We ran r2SCAN on the (1 1 0) surface of lithium metagermanate (#36) (outermost layer LiO, subsurface LiGeO) and found that its calculated E_gap at the surface is 4.05 eV. When the (0 0 1) surface of perovskite yttrium orthoscandate (outermost layer 2 O, subsurface O) is calculated with r2SCAN, the calculated E_gap at the surface is 4.21 eV. When the (1 0 0) surface of CsTbP₄O₁₂ (#4) (outermost layer O, subsurface O and P) is calculated with r2SCAN (remark: 4f levels left out), the calculated E_gap at the surface is 5.18 eV. When the (1 0 0) surface of magnesium difluoride (#205) (outermost layer F, subsurface Mg) is calculated with r2SCAN, the calculated E_gap at the surface is 6.67 eV. We ran r2SCAN on the (1 0 1) surface of BaMg₂F₆ (#123) (outermost layer half a layer of F, subsurface F and MgF) and found that its calculated E_gap at the surface is 7.43 eV. When the (0 1 0) surface of InV₂O₆ (#2) (outermost layer O, subsurface V) is calculated with r²SCAN+U, the calculated E_gap at the surface is 0.98 eV. We ran r²SCAN+rVV10 on the (3 1 0) surface of copper(II) diselenite (#15) (outermost layer Se (out of SeO₂), subsurface 3 O, 2 O (out of SeO₂) and Cu₂Se₂) and found that its calculated E_gap at the surface is 1.54 eV. When the (10-14) surface of LiTbSe2 (R-3m) (ending in LiTbSe2 over LiTbSe2) is calculated with r2SCAN (remark: 4f levels left out), the calculated E_gap at the surface is 1.91 eV. When the (001) surface of SrCu2(BO3)2 (I-42m) (ending in half a plane of Sr over CuO) is calculated with r2SCAN, the calculated E_gap at the surface is 1.35 eV. We ran r2SCAN on the (0 0 1) surface of pekovite (SrSi₂B₂O₈) (outermost layer 2 Si, subsurface 3 O) and found that its calculated E_gap at the surface is 5.56 eV. We ran r2SCAN on the (0 0 1) surface of Bi₂P₄O₁₃ (#15) (outermost layer BiO, subsurface 2 O) and found that its calculated E_gap at the surface is 5.03 eV. We ran r²SCAN+U on the (1 0 1̄) surface of Y₂CuFeO₆ (#14) (outermost layer 2 O, subsurface O) and found that its calculated E_gap at the surface is 0.51 eV. We ran r2SCAN on the (100) surface of LiSrN (P42/mmc) (ending in half a plane of Li2N over Sr2N) and found that its calculated E_gap at the surface is 0.16 eV. We ran r2SCAN on the (0 0 1) surface of PrMoO₄Br (#2) (outermost layer O, subsurface Br and Mo) (remark: 4f levels left out) and found that its calculated E_gap at the surface is 2.42 eV. We ran r²SCAN+rVV10 on the (0 1 1) surface of C₂₈H₂₆Mn₂N₄O₁₀ (#2) (outermost layer H (out of CH), subsurface 2 H (out of C₃H₃O), 2 H, half a layer of C, C₃HO (out of C₃H₃O), H, C (out of CH) and CHNO) and found that its calculated E_gap at the surface is 1.14 eV. When the (3 1 1̄) surface of Ba₂LaAg₅S₆ (#12) (outermost layer S, subsurface Ag) is calculated with r2SCAN, the calculated E_gap at the surface is 1.60 eV. We ran r2SCAN on the (0 0 1) surface of ruarsite (RuAsS) (outermost layer As, subsurface S) and found that its calculated E_gap at the surface is 0.00 eV. When the (100) surface of BiRhO3 (Pnma) (ending in 2 O over Bi) is calculated with r2SCAN, the calculated E_gap at the surface is 0.64 eV. When the (100) surface of ZrSe3 (P21/m) (ending in Se over Se and Zr) is calculated with r²SCAN+rVV10, the calculated E_gap at the surface is 0.61 eV. When the (0 1 0) surface of lutetium orthoniobate (#13) (outermost layer 2 O, subsurface Lu) is calculated with r2SCAN, the calculated E_gap at the surface is 3.84 eV. We ran r2SCAN on the (11-20) surface of La2ZnSnO6 (R-3) (ending in 2 O over O) and found that its calculated E_gap at the surface is 2.78 eV. When the (1 0 0) surface of BiSbTe₃ (#11) (outermost layer Te, subsurface SbTe) is calculated with r²SCAN+rVV10, the calculated E_gap at the surface is 0.64 eV. When the (1 0 0) surface of barytocalcite barium calcium carbonate (outermost layer 3 O, subsurface Ca) is calculated with r2SCAN, the calculated E_gap at the surface is 4.95 eV. We ran r²SCAN+rVV10 on the (1 0 0) surface of Mg(NO₃)₂·2H₂O (#14) (outermost layer O, subsurface H) and found that its calculated E_gap at the surface is 4.03 eV.